Calculated properties

We ran HSE06+D3(BJ) on ZrSe3 (Cmcm) (at 3 GPa) and found that its calculated lowest direct band-gap energy E_dir is 1.018 eV.
When tetragonal Nb5 S2 (I4/mmm, no. 139) is calculated with optB88-vdW, the electronic density of states near the Fermi level (within about 0.2 eV) is 0.757 states/eV per atom.
When trigonal Co7 Rh5 (P3m1, no. 156) is calculated with PBEsol+SOC, the total magnetic moment per atom is 1.18 μ_B/atom.
We ran RPA@r²SCAN on tetragonal Cu1 Pd7 (I4/mmm, no. 139) (remark: doubtful: it includes the strain energy of another functional's geometry) and found that its formation energy per atom is -0.05 eV per atom.